{"compound": "zinc-blende BP", "space_group": "F-43m", "system": "interstitial Mg, charge +2, no free-carrier scattering, 1e20 defects/cm³", "method": "r²SCAN + T-matrix and Boltzmann transport", "remark": "this method missed its lab check on dopants that give free carriers", "average inverse phonon lifetime due to defects at 1.5 THz [ns⁻¹]": 0.049, "average inverse phonon lifetime due to defects at 2 THz [ns⁻¹]": 0.16, "average inverse phonon lifetime due to defects at 3 THz [ns⁻¹]": 0.89, "average inverse phonon lifetime due to defects at 4 THz [ns⁻¹]": 3.4, "average inverse phonon lifetime due to defects at 6 THz [ns⁻¹]": 31, "average inverse phonon lifetime due to defects at 8 THz [ns⁻¹]": 100}
{"compound": "fragmentation of gaseous TaHCl⁺ to TaH⁺ and a neutral Cl atom", "method": "ωB97M-V//ωB97X-D3(BJ)", "remark": "not checked against measurements", "energy of dissociation at 0 K [eV]": 4.61}
{"compound": "gas-phase reaction Co(allyl)(CO)3 → Co(CO)3 + allyl", "method": "ωB97M(2)//PBE0-D3(BJ)", "remark": "not checked against measurements; far from the other functionals", "bond dissociation enthalpy at 298 K [kJ/mol]": 382.3}
{"compound": "the aqueous reaction CH3C(O)OOH + Si2H6 → CH3COOH + SiH2(OH)(SiH3)", "system": "undissociated molecules at 1 mol/L in pure water, no explicit solvent", "method": "PBE0-D3(BJ)/SMD//B3LYP-D4", "remark": "checked against only a few measurements", "reaction free energy at 25 °C [kJ/mol]": -400.2}
{"compound": "α-quartz SiO2", "space_group": "P3221", "system": "vacancy of O next to interstitial H, charge +1, atom: O with 3 Si at 1.77 to 1.82 Å, 1.8 Å from the defect", "method": "r²SCAN ΔSCF", "remark": "such values missed their lab check", "O 1s BE shift vs. pristine crystal [eV]": 3.00, "O 1s initial-state CLS vs. defect-free bulk [eV]": 3.40, "ΔE_B(O 1s) due to final-state effects (vs. the pristine host) [eV]": -0.40}
{"compound": "amorphous InGaZnO4 of low density (5.24 g/cm³)", "system": "O atom (bonded to 2 In, 1 Ga and 1 Zn at 1.84 to 2.40 Å), defect-free, quenched sample 2", "method": "HSE06 on r²SCAN geometries", "remark": "such values missed their lab check; a learned potential made the glass", "¹⁷O C_Q [MHz]": -3.33}
{"compound": "Si-for-Te substitution in a freestanding 2H-phase MoTe₂ monolayer", "method": "rev-vdW-DF2", "remark": "not checked against measurements", "formation energy when neutral (from diamond-structure Si and solid Te) [eV]": 1.44}
{"compound": "an extra Pb atom in hydrogenated amorphous silicon carbonitride (SiCN:H) with 39% H", "system": "charge +2, Fermi level at mid-gap, mean over cells' lowest sites", "method": "PBEsol on r²SCAN geometries", "remark": "not checked against measurements; the glass is a bond-switching model; the glass settled further in some cells", "E_sol (ref. bulk Pb) [eV]": 3.17, "solution energy relative to a free Pb atom [eV]": -0.18}